Simulation summary

| formula | symmetry | case | method | remark | substitution energy [eV] |
|---|---|---|---|---|---|
| Ge2Se3Sn4Te3 | Pm | Sb replacing Te (SbTe) (site 1 of 3), sublattice concentration 1/6 | DFT-r2SCAN | - | 0.61 |
| MoO6W | Cmcm | Nb replacing W (NbW), sublattice concentration 1/4 | PET-MAD-S 1.6 (machine-learned potential) | - | -0.20 |
| GeSiO4 | C2221 | Ga substituting for Ge, 1 in 4 | DFT-PBEsol | - | 2.16 |
| MoNbS2Se2 | P3m1 | W replacing Mo (WMo), sublattice concentration 1/4 | PET-OMAD-S (machine-learned potential) | doubtful: it includes the strain energy of another functional's geometry | 0.26 |